{"formula": "MgCoPt6O12", "sg": "Pmmm", "xc": "r2SCAN+U", "mean atomic volume [A^3/atom]": 11.2}
{"formula": "Hf₄BN₃", "sg": "Pm3̄m, #221", "xc": "DFT (r2SCAN)", "mean atomic volume [A^3/atom]": 12.1}
{"formula": "NiRuSe₄", "sg": "P2₁/c, #14", "xc": "DFT (PBEsol)", "mean atomic volume [A^3/atom]": 17.1}
{"formula": "HfTi2N2", "sg": "Immm", "xc": "r2SCAN+rVV10", "mean atomic volume [A^3/atom]": 12.2}